Calculated properties

compound  symmetry  case  method  remark  result
amorphous In-Ga oxide (In:Ga = 1:1)  -  108 O atoms, defect-free, quenched sample 4  HSE06 on r²SCAN geometries  such values missed their lab check; a learned potential made the glass  mean size of the quadrupole coupling C_Q of ¹⁷O (over all) 4.62 MHz; mean size of the quadrupole coupling C_Q of ¹⁷O (over the 75 bonded to 3 metals) 5.34 MHz; mean size of the quadrupole coupling C_Q of ¹⁷O (over the 31 bonded to 4 metals) 2.78 MHz
ferroelectric orthorhombic ZrO2  -  B_Zr defect  DD-RSH-CAM  the carriers may be the host's own; a charge may not be stable; this method missed its lab check  highest stable charge 3 e
gas-phase dissociative ionization e⁻ + Hf(NMe2)(OH)2 → Hf(NMe2)(OH) + OH⁺ + 2 e⁻  -  -  ωB97M-V//ωB97X-D3(BJ)  not checked against measurements  thermochemical threshold energy at 0 K 18.38 eV
NiSi2  Fm-3m  free-standing 1.24 nm thick (111) film, 12 atomic layers, both faces Si-terminated and cut 0.78 Å above the next Ni layer, with 8 H atoms/nm² adsorbed in an ordered layer on the top face, 300 K, current along [1-21]  PBEsol on rescaled r²SCAN geometries  not checked against measurements  ballistic conductance per width (Fermi level shifted by -0.2 eV) 8.05 G₀/nm; ballistic conductance per width (Fermi level shifted by -0.1 eV) 7.80 G₀/nm; ballistic conductance per width (Fermi level shifted by +0.1 eV) 8.86 G₀/nm; ballistic conductance per width (Fermi level shifted by +0.2 eV) 8.89 G₀/nm
the gas-phase reaction Zr(NMe2)4 + HF → ZrF(NMe2)3 + HNMe2  -  -  CCSD(T)//PBE0-D3(BJ)  not checked against measurements  reaction enthalpy at 298 K -111.7 kJ/mol
gaseous N2F2  -  name: difluorodiazene  ωB97M-V//ωB97X-D3(BJ)  -  vertical ionization energy 13.85 eV; adiabatic ionization energy 12.62 eV
B_C at a C dangling-bond site backed by three Si atoms near the SiO2/4H-SiC{0001} interface  -  0.9 Å inside 4H-SiC from interface 2, SiO2/4H-SiC on the (000-1) C face  r2SCAN  one site in one model; the same calculation in HSE06 missed its lab check  transition level above valence band of 4H-SiC (+1/0) 0.00 eV; transition level above valence band of 4H-SiC (0/-1) 1.80 eV
HfF4(100)  -  reaction Hf* + 4 F* + 4 HNMe2(g) → Hf vacancy + Hf(NMe2)4(g) + 4 HF(g) at a top Hf atom (originally bonded to 6 F), 1.52 nm² supercell  rev-vdW-DF2//r²SCAN+rVV10  r2SCAN+rVV10 missed its lab check on which materials etch  overall reaction energy per atom removed 7.25 eV
gas-phase reaction B(SiH3)Cl2 → B(SiH3)Cl + Cl  -  -  r²SCAN-D4//PBE0-D3(BJ)  not checked against measurements  bond dissociation enthalpy at 298 K 481.5 kJ/mol
CH3C(O)NC on the (10-15) surface of ruthenium  -  -  rev-vdW-DF2  this method missed its lab check  formation energy (against CH4(g), NH3(g), H2O(g) and H2(g)) 2.52 eV
0.50 ML O/W(110) in the (2×1) phase (3-fold hollow sites)  -  full inhibitor layer of (dimethylamino)trimethylsilane (bound by SiMe3(NMe2) → SiC3H9* + C2H6N*), surface cell area 1.70 nm², 1.2 molecules nm⁻²  optB88-vdW//r²SCAN+rVV10  r2SCAN+rVV10 missed its lab check on layers' densities and losses; sensitive to the site  mean reaction energy per molecule -1.73 eV; reaction energy of putting back the most weakly held molecule -1.62 eV
bare Mo(110) surface  -  reaction MoCl5 → MoCl4* + Cl* at a full inhibitor layer of 1,3-dimethylimidazol-2-ylidene (bound by IMe → C5H7N2* + ½ H2; 2.6 per nm²), less one molecule per cell,, at a gas pressure of 10 Pa, in a 1.54 nm² simulation cell  transition-state theory on optB88-vdW//r²SCAN+rVV10  not checked against measurements; the product can fall back, so it assumes a further step that takes 1 s; with estimated vibrations  log10 of the net rate per site in s⁻¹, ignoring competing reactions (250 °C) 1.1; log10 of the net rate per site in s⁻¹, ignoring competing reactions (400 °C) 0.9; log10 of the net rate per site in s⁻¹, ignoring competing reactions (550 °C) 0.7
amorphous Ga-Zn oxide (Ga:Zn = 1:5)  -  Ga atom (neighbours O at 1.84, 1.85 and 1.88 Å; nearest metal Zn at 2.83 Å; 1.7 Å from the defect) with the most spin in its sphere at an O vacancy holding one H (charge 0; as H on metal; the missing O was bonded to 1 Ga and 3 Zn; nearest metals Ga at 1.7 Å, Zn at 2.0 Å, Zn at 2.0 Å, Zn at 2.2 Å and Zn at 3.1 Å)  r2SCAN  not checked against measurements; a learned potential made the glass; this method's Ga and In couplings were 30 to 70% too small in two measured radicals; the isotropic part lacks core polarization; this form is never the stable one in HSE06  isotropic ⁶⁹Ga hyperfine coupling 1557 MHz; principal ⁶⁹Ga hyperfine value (smallest in size) 1491 MHz; principal ⁶⁹Ga hyperfine value (middle in size) 1493 MHz; principal ⁶⁹Ga hyperfine value (largest in size) 1686 MHz
pristine Ir(111)  -  Ru atom (in C5H5Ru; bonded to 5 C, and to 3 Ir of the surface) of the adsorbed product of the step RuCp2 → Ru(C5H5)* + C5H5*, θ = 0.98 nm⁻²  r²SCAN+rVV10  the product may have lower forms  shortest bond length Ru-C 2.23 Å; longest bond length Ru-C 2.24 Å; shortest bond length Ru-Ir (to the surface) 2.48 Å; longest bond length Ru-Ir (to the surface) 2.50 Å; height above the adsorbate-free surface's top heavy atom 1.9 Å
cleavage of hydrogen from surface-bound AlH2Cl, with AlHCl and H both staying adsorbed, on Al3Ti(110) terminated by aluminum  -  -  harmonic transition-state theory on rev-vdW-DF2  this method missed its lab check on barriers  log10 of the forward rate constant in s⁻¹ (200 °C) 9.7; log10 of the forward rate constant in s⁻¹ (300 °C) 10.4; log10 of the forward rate constant in s⁻¹ (400 °C) 10.8; log10 of the backward rate constant in s⁻¹ (300 °C, per site at unit coverages) 10.4; log10 of the reaction probability per collision from the gas (300 °C) 0.0
gas-phase dissociation SrCp2 → SrCp + Cp  -  -  B2GP-PLYP-D3(BJ)//ωB97X-D3(BJ)  not checked against measurements  bond dissociation energy at 0 K 3.93 eV
ZnSe  -  H_i-H_i pair, most stable configuration of each charge state  HSE06  the pair may not be bound; not checked against measurements  transition level above the valence band top at a hydrostatic volume change of -1.5% (+2/0) 0.190 eV; transition level above the valence band top at a hydrostatic volume change of +1.5% (+2/0) 0.350 eV; transition level above the valence band top at -2% biaxial strain in the (001) plane in the most favourable orientation (+2/0) 0.157 eV; transition level above the valence band top at +2% biaxial strain in the (001) plane in the most favourable orientation (+2/0) 0.281 eV; transition level above the valence band top at -1% strain under uniaxial stress along [110] in the most favourable orientation (+2/0) 0.210 eV; transition level above the valence band top at +1% strain under uniaxial stress along [110] in the most favourable orientation (+2/0) 0.281 eV
aqueous cleavage of the In-O bond of In(OH)2(H2O)-OIn(OH)2(H2O) (a cluster model of In2O3) by oxalic acid  -  3 additional explicit waters, etchant concentration 1 mol/L, via initial coordination of the entering group to the metal  r²SCAN-D4/SMD//B3LYP-D4  this method missed its lab check; rough, as its top isn't a saddle; the metal has fewer neighbors than in many solids, so may react far more easily than its film; the metal may hold too few waters; ωB97M-V's barriers on metals are below measured ones; forms with a further bridge, which can be much lower, were left out  Gibbs energy barrier at 25 °C (largest rise from the reactants or any minimum reached first) 52.6 kJ/mol; log10 of the Eyring rate per bond in s⁻¹ (25 °C, 1 mol/L of etchant) 3.6
a-InGaZnO (In:Ga:Zn = 1:2:1)  -  O atom (neighbours Ga at 1.81 Å (which has 4 O), Ga at 1.89 Å (5 O), Zn at 2.07 Å (5 O), Zn at 2.43 Å (5 O); 2.55 Å from the defect) at an O vacancy holding one H (charge -1; as H on metal; the missing O was bonded to 1 In, 2 Ga and 1 Zn; nearest metals Ga at 1.6 Å, In at 1.8 Å, Ga at 2.1 Å, Zn at 2.6 Å and Zn at 3.6 Å)  r²SCAN ΔSCF  not checked against measurements; a learned potential made the glass; metals trap two of the electrons, and in HSE06 such forms are almost never as stable as charge +1; without the cell's charged background, about 0.2 eV higher per unit of positive charge  core-level O 1s binding-energy shift (relative to its element's mean in the defect-free film) -0.71 eV
amorphous TiO2 with 4.1 OH per nm²  -  reaction [C4H9S]* + Ru(EtCp)2 → EtCp* + [C4H9S]Ru(EtCp) (Ru(EtCp)2 = bis(ethylcyclopentadienyl)ruthenium) at a full inhibitor layer of butanethiol (bound by BuSH + OH* → C4H9S* + H2O; 2.7 per nm²), less one molecule per cell,, 1.46 nm² cell, gas at 10 Pa  transition-state theory on HSE06-D3(BJ)//r²SCAN+rVV10  not checked against measurements; a higher saddle may lie on the way; from a constrained structure, not a true saddle; one patch of a glass that a learned potential made; the constraint may raise the top; the products lie above the transition state; with estimated vibrations  log10 of the net rate per site in s⁻¹, ignoring competing reactions (150 °C) -18.5; log10 of the net rate per site in s⁻¹, ignoring competing reactions (250 °C) -15.3; log10 of the net rate per site in s⁻¹, ignoring competing reactions (350 °C) -13.1
pristine Ta(110)  -  surface Ta atom (bonded to H and 10 Ta, and to O of the adsorbate; level with the adsorbate-free surface's top heavy atom) beside reacted EtOH (split into C2H5O (on Ta) and H (on Ta)), θ = 0.81 nm⁻²  r²SCAN ΔSCF on r²SCAN+rVV10 geometries  other products may be lower  core-level Ta 4f7/2 binding energy (from the Fermi level, calibrated to one measured line) 22.23 eV; core-level Ta 4f7/2 binding-energy shift (relative to the substrate's own line) 0.66 eV; initial-state part of the Ta 4f7/2 shift (relative to the substrate's own line) 0.73 eV; final-state (screening) part of the Ta 4f7/2 shift (relative to the substrate's own line) -0.07 eV
gaseous ReI2  -  name: rhenium diiodide  r²SCAN-D4//ωB97X-D3(BJ)  not checked against measurements; probably a little low, as the bonds to iodine come out too short  vertical electron affinity 2.00 eV; anion vertical detachment energy 2.02 eV
gas-phase dissociative ionization e⁻ + SnMe → Sn⁺ + CH3 + 2 e⁻  -  -  r²SCAN-D4//ωB97X-D3(BJ)  not checked against measurements  thermochemical threshold energy at 0 K 9.36 eV
Sc-doped wurtzite GaN (33.3% of cations replaced), dopants in full columns along [0001]  -  relaxed lattice, Ga32Sc16N48 simulation cell  r2SCAN  not checked against measurements  electromechanical coupling kt² 7.3 %